{"compound": "triclinic CrV₃Se₆", "space_group": "P1̄", "method": "r²SCAN", "vibrational Helmholtz free energy at 50 K [meV atom⁻¹]": 30, "vibrational Helmholtz free energy at 100 K [meV atom⁻¹]": 26, "vibrational Helmholtz free energy at 200 K [meV atom⁻¹]": 7, "vibrational Helmholtz free energy at 298 K [meV atom⁻¹]": -23, "vibrational Helmholtz free energy at 600 K [meV atom⁻¹]": -159, "vibrational Helmholtz free energy at 1000 K [meV atom⁻¹]": -398}